Simulation summary

According to PBEsol+DMFT, Ti2Ag (No. 139) (+1.5% uniaxial strain parallel to [100]) has a largest paramagnetic-state d-shell local moment at long times of 0.103 μB, a maximum equal-time d-shell moment of 1.681 μB and a quasiparticle mass enhancement factor m*/mb of 1.172.

At the PBEsol+DMFT level, MgCdCoAs2O8 (No. 1) ((001) biaxial strain, ε = -0.8%) shows a largest paramagnetic-state d-shell local moment at long times of 2.884 μB and a maximum equal-time d-shell moment of 2.908 μB.

At the PBEsol+DMFT level, ilmenite-type ZnTiO3 (R-3) shows a largest paramagnetic-state d-shell local moment at long times of 0.000 μB and a maximum equal-time d-shell moment of 1.172 μB.

At the PBEsol+DMFT level, Cr4VSe8 (No. 164) shows a largest paramagnetic-state d-shell local moment at long times of 2.997 μB and a maximum equal-time d-shell moment of 3.272 μB.

According to PBEsol+DMFT, Y7Ni2TeSe (No. 44) has a largest paramagnetic-state d-shell local moment at long times of 0.037 μB, a maximum equal-time d-shell moment of 1.035 μB and a quasiparticle mass enhancement factor m*/mb of 1.032.

According to PBEsol+DMFT, Sc4TaNbCo6 (No. 139) has a largest paramagnetic-state d-shell local moment at long times of 0.480 μB, a maximum equal-time d-shell moment of 1.752 μB and a quasiparticle mass enhancement factor m*/mb of 1.650.

At the PBEsol+DMFT level, Ru7Al (No. 225) shows a largest paramagnetic-state d-shell local moment at long times of 0.149 μB, a maximum equal-time d-shell moment of 1.597 μB and a quasiparticle mass enhancement factor m*/mb of 1.238.

At the PBEsol+DMFT level, Mn2CoInN (P4/mmm) (-2% biaxial strain in the (001) plane) shows a largest paramagnetic-state d-shell local moment at long times of 1.882 μB and a maximum equal-time d-shell moment of 2.590 μB.

According to PBEsol+DMFT, Ti4CoCu (No. 123) has a largest paramagnetic-state d-shell local moment at long times of 0.298 μB, a maximum equal-time d-shell moment of 1.675 μB and a quasiparticle mass enhancement factor m*/mb of 1.326.

According to PBEsol+DMFT, VAg3 (No. 221) has a largest paramagnetic-state d-shell local moment at long times of 3.557 μB and a maximum equal-time d-shell moment of 3.668 μB.

According to PBEsol+DMFT, VSn2Se6 (P-31m) (remark: not the ground state) has a largest paramagnetic-state d-shell local moment at long times of 0.669 μB, a maximum equal-time d-shell moment of 1.942 μB and a quasiparticle mass enhancement factor m*/mb of 1.392.

According to PBEsol+DMFT, MgCu2ZnO4 (No. 25) (Pmm2 ordered phase, 100% dissimilar pairs) has a largest paramagnetic-state d-shell local moment at long times of 0.868 μB and a maximum equal-time d-shell moment of 0.942 μB.

At the PBEsol+DMFT level, Fe3CoMn2 (No. 12) shows a largest paramagnetic-state d-shell local moment at long times of 0.921 μB, a maximum equal-time d-shell moment of 2.262 μB and a quasiparticle mass enhancement factor m*/mb of 2.003.

According to PBEsol+DMFT, Co4Ni (No. 71) ((100) biaxial strain, ε = +1.6%) has a largest paramagnetic-state d-shell local moment at long times of 0.976 μB, a maximum equal-time d-shell moment of 1.674 μB and a quasiparticle mass enhancement factor m*/mb of 2.517.

According to PBEsol+DMFT, RuCo6 (No. 12) has a largest paramagnetic-state d-shell local moment at long times of 0.588 μB, a maximum equal-time d-shell moment of 1.580 μB and a quasiparticle mass enhancement factor m*/mb of 1.882.

According to PBEsol+DMFT, Ti3Pt (No. 221) has a largest paramagnetic-state d-shell local moment at long times of 0.253 μB, a maximum equal-time d-shell moment of 1.653 μB and a quasiparticle mass enhancement factor m*/mb of 1.238.

At the PBEsol+DMFT level, NbMoTi6 (P4/mmm) shows a largest paramagnetic-state d-shell local moment at long times of 0.277 μB, a maximum equal-time d-shell moment of 1.776 μB and a quasiparticle mass enhancement factor m*/mb of 1.236.

According to PBEsol+DMFT, CoAg (No. 166) (under an applied pressure of 4 GPa) has a largest paramagnetic-state d-shell local moment at long times of 1.397 μB, a maximum equal-time d-shell moment of 1.784 μB and a quasiparticle mass enhancement factor m*/mb of 4.973.

At the PBEsol+DMFT level, Pt2Ni2GeSi (P4mm) shows a largest paramagnetic-state d-shell local moment at long times of 0.017 μB, a maximum equal-time d-shell moment of 0.952 μB and a quasiparticle mass enhancement factor m*/mb of 1.099.

According to PBEsol+DMFT, BeTiIrAl (No. 216) has a largest paramagnetic-state d-shell local moment at long times of 0.000 μB and a maximum equal-time d-shell moment of 1.611 μB.

At the PBEsol+DMFT level, Mn2CrSe4 (No. 111) (same cell size and shape as Cu2CrSe4) shows a largest paramagnetic-state d-shell local moment at long times of 3.308 μB and a maximum equal-time d-shell moment of 3.545 μB.

According to PBEsol+DMFT, K2H4CoSe2O10 (No. 2) has a largest paramagnetic-state d-shell local moment at long times of 2.852 μB and a maximum equal-time d-shell moment of 2.881 μB.

According to PBEsol+DMFT, CrFe2Ni5 (No. 139) has a largest paramagnetic-state d-shell local moment at long times of 2.039 μB and a maximum equal-time d-shell moment of 2.607 μB.

According to PBEsol+DMFT, MnPd2 (No. 62) has a largest paramagnetic-state d-shell local moment at long times of 4.006 μB and a maximum equal-time d-shell moment of 4.093 μB.